At the r²SCAN+U level, Na3In2CrO6 (C2/m) shows a total magnetic moment per atom of 0.00 Bohr magnetons per atom. At the r2SCAN level, NbAg2Au8 (C2/m) shows an average volume of niobium atoms by Bader partitioning of 13.2 Å^3, an average volume of silver atoms by Bader partitioning of 15.6 Å^3 and an average volume of gold atoms by Bader partitioning of 18.4 Å^3. According to r²SCAN+U shifted to the HSE06 gap, HfV3O9 (Cc) has a computed E_onset − E_g of 0.26 eV, a photon energy at which the direct absorption coefficient reaches 10 μm⁻¹ of 2.35 eV, a coefficient of direct absorption for 589 nm light of 1.0 per μm and a η_max of an ideal 0.5 μm thick solar cell (direct transitions only) of 18.0 %. According to r2SCAN, ZnGa3Al4 (Pmna) has a N(E_F) of 0.36 per eV per atom.